When Al2BaS4 (1 0 0) [P4/nbm] (7.7 Å film) is calculated with PBEsol, the theoretical band gap is 3.57 eV. Experimentally, bulk Al2BaS4 (cubic, Pa-3) has a band gap of 4.1 eV. We ran PBEsol+D3(BJ) on GaZnMg (11-20) [P-6m2] (13.0 Å film) and found that its work function is 4.26 eV. We ran r²SCAN on Pb on the Sn site (site 1 of 3) in Sn4AgIr3Ba2 [C222] (1 in 12) and found that its density of states within about 0.4 eV of the Fermi energy is 0.651 states/eV per atom. We ran HSE06 on AuCuCs2Cl2Br4 (1 0 0) [I4/mmm] (14.9 Å film) and found that its electron affinity is 4.92 eV. We ran MS-B86bl on Ir substituting for Ge in Ge2N2O [Cm] (1 in 12) and found that its theoretical largest gap near E_F is 0.683 eV and its theoretical E_gap (HOMO-LUMO) is 0.683 eV. We ran HSE06 on Ba5SrO6 [C2/m] and found that its cell length a is 6.703 Å, its lattice parameter b is 11.61 Å, its unit-cell parameter c is 6.693 Å, its crystallographic density D_x is 5.885 g/cc, its average nearest-neighbor distance is 2.680 Å and its lattice parameter β (conventional cell) is 109.5 °. When IrRu4 (10-11) [R-3m] (4.6 Å film) is calculated with LDA, the density of states within about 0.2 eV of the Fermi energy is 1.262 states/eV per atom. We ran PBEsol on Li8Te3SeO16 [P2] and found that its crystallographic density D_x is 4.315 g/cc, its average nearest-neighbor distance is 1.892 Å, its cell length a is 6.019 Å, its lattice parameter b is 6.004 Å, its unit-cell parameter c is 8.235 Å and its lattice parameter β (conventional cell) is 90.53 °.